DFT results

## MnTaO4 (space group P2/c), (11-1) slab, top layer O, then O, O and MnTa, from the bulk band edges
r2SCAN+U results
electron affinity (EA): 5.32 eV

## AgInMo2O8 (space group P-3m1), (10-12) slab, top layer O (out of MoO4), then MoO3 (out of MoO4) and AgIn, from the bulk band edges
HSE06 hybrid DFT results
electron affinity (EA): 3.70 eV

## SnW3(PO4)6 (space group P1), (1-11) slab, top layer 2 O, then O, from the bulk band edges
r2SCAN+U results
electron affinity (EA): 5.76 eV

## Ag2S2O7 (space group P-1), (001) slab, top layer half a layer of O, then half a layer of O and S, from the bulk band edges
r2SCAN meta-GGA results
electron affinity (EA): 4.84 eV

## BaSb2B4O12 (space group C2/c), (010) slab, top layer 2 O, then Ba (out of BaB2), 2 B (out of BaB2), 2 O and 2 O, from the bulk band edges
HSE06 hybrid DFT results
electron affinity (EA): 4.05 eV

## LuCu2O4 (space group I41/a), (110) surface, ending in O over Lu, from the bulk band edges
HSE06 hybrid DFT results
electron affinity (EA): 4.83 eV

## AuRuF6 (space group R-3), (11-20) slab, top layer F, then F, from the bulk band edges
r2SCAN meta-GGA results
electron affinity (EA): 6.92 eV

## alpha-Mg2GeO4, (100) slab, top layer Mg, then 2 O, from the bulk band edges
r2SCAN meta-GGA results
electron affinity (EA): 1.60 eV